Calculated properties

compound  symmetry  system  method  remark  result
tetragonal MoNb7  I4/mmm  W on the Mo site (WMo), 1 of 4 replaced  PBEsol  -  DOS near EF (about ±0.4 eV) 1.243 states/eV per atom
SrLaAuIn  F-43m  -  r2SCAN  -  DOS near EF (about ±0.4 eV) 0.628 states/eV per atom
tetragonal Sn2InCu  P4/mmm  neutral In vacancy (VIn), 32-atom simulation cell  MGGAC  -  DOS near EF (about ±0.4 eV) 0.391 states/eV per atom
Y3RhGe3  P-1  neutral Ge vacancy (next to 1 Ge, 1 Rh and 7 Y), 28-atom cell  r2SCAN  -  DOS near EF (about ±0.4 eV) 0.591 states/eV per atom
hexagonal AmRbCO5  P6_3/mmc  -  rMS-RPBEl  doubtful  DOS near EF (about ±0.4 eV) 0.441 states/eV per atom; spin polarization ratio near the Fermi energy 100 %
Hf8C3N4  C2/m  -  PBEsol  -  DOS near EF (about ±0.4 eV) 0.238 states/eV per atom
cubic Co  Fm-3m  substitutional Hf dopant (HfCo), x_Hf = 12.5%  r2SCAN  -  DOS near EF (about ±0.4 eV) 0.590 states/eV per atom; spin polarization ratio near the Fermi energy -64.80 %; M_tot per cell 10.61 μB; maximum local spin moment 2.037 μB
tetragonal Ag8Rh  I4/mmm  -  r2SCAN  -  DOS near EF (about ±0.4 eV) 0.414 states/eV per atom
CsCl-type AlNi  -  Cr on the Ni site (CrNi), x_Cr = 25%  r²SCAN+SOC  doubtful: the average over energy may be far from the value at the Fermi level itself, and can even change the other way  DOS near EF (about ±0.4 eV) 0.565 states/eV per atom
Sr2PtPd3Si4  C222  neutral N interstitial, 30-atom cell  r²SCAN+D3(BJ)+SOC  -  DOS near EF (about ±0.4 eV) 0.392 states/eV per atom
tetragonal IrCuLaGe2  I-4m2  -  AM05  -  DOS near EF (about ±0.4 eV) 0.645 states/eV per atom
orthorhombic RhNb  Pmma  Ag on the Rh site (AgRh) (site 1 of 2), 1 of 12 replaced  LDA  -  DOS near EF (about ±0.4 eV) 0.882 states/eV per atom
ZrGe  Pnma  Ta substituting for Zr, 1 in 16  HISS  doubtful: the average over energy may be far from the value at the Fermi level itself, and can even change the other way  DOS near EF (about ±0.4 eV) 0.227 states/eV per atom
rhombohedral Ni4SrO8  R-3m  -  optB88-vdW  doubtful: the cell's symmetry or starting geometry may have kept it from a lower structure  DOS near EF (about ±0.4 eV) 0.636 states/eV per atom; maximum local spin moment 0.932 μB
La8Ge3Se5  R-3m  -  r2SCAN  -  DOS near EF (about ±0.4 eV) 0.286 states/eV per atom
tetragonal Ir4Mg8Sr  I4/mmm  neutral Ir vacancy (VIr), 52-atom simulation cell  PBEsol  doubtful: the cell's symmetry or starting geometry may have kept it from a lower structure  DOS near EF (about ±0.4 eV) 0.667 states/eV per atom